Calculated properties

TaSn4S6Se4 in P3m1, In substituting for Sn (site 2 of 4), 1 in 12 by r2SCAN+D3(BJ) => D(E) averaged from about 0.4 eV below to about 0.4 eV above EF 0.394 states/eV per atom
Cr3Ni3C2N2 in Cm by PBEsol (remark: doubtful: the cell and its end members may not have kept one structure) => energy relative to the composition-weighted average of Cr3CN and Ni3CN in their Cmcm forms -33.16 meV atom⁻¹
triclinic Zr7As4 in P-1, No. 2, neutral vacancy on the arsenic sublattice (V_As) (site 3 of 4), 44-site supercell by r²SCAN => mean radial displacement of the defect's first coordination shell (positive outward) 0.008 angstrom, greatest distance moved by any host atom 0.207 angstrom
(311) cubic RhSn2 surface in Fm-3m, No. 225, 11.4 Å slab by vdW-DF3-opt1 (remark: doubtful: it includes the strain energy of another functional's geometry) => specific surface energy 1.21 J m-2
rhombohedral SnGe7 in R3, No. 146 by PBEsol => D(E) averaged from about 0.4 eV below to about 0.4 eV above EF 0.263 states/eV per atom
triclinic Ta2WMoSe8 in P1, No. 1, substitutional antimony impurity at the selenium site (Sb_Se) (site 7 of 8), site fraction 1/16 by rVV10 => substitution energy 1.96 eV
Ta2MoCo5 in Pmmm by MS-B86bl => theoretical electronic band gap 0.00 eV
tetragonal Ti5In11 in P4mm, No. 99, substitutional mercury impurity at the indium site (Hg_In) (site 1 of 7), site fraction 1/22 by r²SCAN => lattice parameter along the a axis 4.254 angstrom, c-axis length 18.07 angstrom, mean distance between the dopant and its 12 nearest neighbours 3.092 angstrom, per-atom volume change ΔV/V0 -0.126 %
hexagonal MgMoN2 in P63/mmc, No. 194 by DD-r2SCANH => theoretical widest band gap in the vicinity of the Fermi level 1.242 eV, theoretical occupied-unoccupied gap 1.242 eV
(110) tetragonal Ta5Mo4Ni surface in P4/mmm, No. 123, 9.0 Å slab by r²SCAN => specific surface energy 2.74 J m-2
(001) orthorhombic WNiSi surface in Pnma, No. 62, 6.9 Å slab by HSE06 => theoretical electronic band gap 0.00 eV
tetragonal Mg2AgGaSe4 in I-42m, No. 121 by HSE06 => C33 62.04 GPa, C44 24.97 GPa, Poisson's ratio (Voigt–Reuss–Hill average) 0.342, longitudinal wave speed cL in a polycrystal 4.154 km s⁻¹, aggregate shear-wave velocity VS 2.035 km s⁻¹, Debye temperature from elastic constants 230.4 K
hexagonal Ba3As2Bi in P-62m, No. 189 by PBEsol => volume 38.2 Å³ per atom
trigonal BaIrSbO6 in P312, No. 149 by r2SCAN+D3(BJ) => magnetic moment per atom 0.22 μ_B/atom
SrP2 in P21/c, (001) surface, 8.9 Å film by sX-LDA (remark: doubtful: the cells may differ in a second way, such as a distortion that only some of them made, so their differences needn't come from the stated change) => E_vac − E_VBM 3.85 eV
(100) tetragonal TaNb2Si2 surface in P4/mbm, No. 127, 6.7 Å slab by PBEsol => specific surface energy 2.81 J m-2
Pt3TeS4Se, neutral vacancy on the sulfur sublattice (V_S) (site 2 of 2) in a sheet, 36-atom cell, chemical potentials of the pure elements by rev-vdW-DF2 (remark: doubtful: it includes the strain energy of another functional's geometry) => E_form 1.91 eV
(0001) trigonal Ir2Pt surface in P-3m1, No. 164, 13.4 Å slab by HISS => theoretical electronic band gap 0.00 eV
monoclinic TaMo3ReS10 in Cm, No. 8, two-dimensional structure, layer count 1 by r2SCAN+rVV10 => E_vac − E_VBM 5.46 eV
monoclinic SrAg4In8 in C2/m, No. 12, neutral hydrogen at an interstitial site (H_i), 26-site supercell by HSE06 => D(E) averaged from about 0.4 eV below to about 0.4 eV above EF 0.272 states/eV per atom
Hf6ZrC3N4 in C2/m, neutral C interstitial, 42-atom cell, from the pure elements by r²SCAN => E_form 4.54 eV
rhombohedral Zr2V3W in R-3m, No. 166, neutral zirconium-on-vanadium antisite (Zr_V), 24-atom cell, chemical potentials of the pure elements by r2SCAN+D3(BJ)-ATM+SOC (remark: doubtful: it includes the strain energy of another functional's geometry) => E_form 0.79 eV
ZrNbGe2Sb2 in P4mm by TPSS => D(E) averaged from about 0.4 eV below to about 0.4 eV above EF 0.314 states/eV per atom
tetragonal Mo2CoNi4Cu in P4/mmm, No. 123 by r²SCAN => theoretical electronic band gap 0.00 eV
CdAlSbTe in R3m, Bi substituting for Te, 1 in 7 by r²SCAN => theoretical widest band gap in the vicinity of the Fermi level 1.116 eV, theoretical occupied-unoccupied gap 0.000 eV
orthorhombic Fr3KCl4 in Cmmm, No. 65 by PET-MAD-S 1.6+D3(BJ) (machine-learned potential) => formation energy from the elements -2.18 eV/atom
(101) tetragonal Ca5Mg4Y surface in P4/mmm, No. 123, 7.6 Å slab by HSE12s (remark: doubtful: it includes the strain energy of another functional's geometry) => specific surface energy 0.66 J m-2
Zr8Zn7Cu in I4/mmm, close pair by PBEsol (remark: doubtful) => pair interaction energy (negative = attractive) 0.005 eV
Ti3ZnN in Cmcm, Cu substituting for Zn, 16.7% Cu by HSE06 => D(E) averaged from about 0.4 eV below to about 0.4 eV above EF 0.462 states/eV per atom
BaMgS2 in Pmmn, (001) surface, 9.4 Å film by PBEsol => EA 2.35 eV
tetragonal MgSc2Sn2 in P4/mbm, No. 127 by r²SCAN => lattice parameter along the a axis 7.446 angstrom, c-axis length 4.204 angstrom, mass per unit volume 5.011 g/cm^3, average nearest-neighbour interatomic distance 2.876 angstrom, shortest interatomic distance 2.808 angstrom
Hf5TiN6 in P2/m, neutral Ti-on-Hf antisite (site 3 of 3), 24-atom cell by PBEsol => D(E) averaged from about 0.4 eV below to about 0.4 eV above EF 0.341 states/eV per atom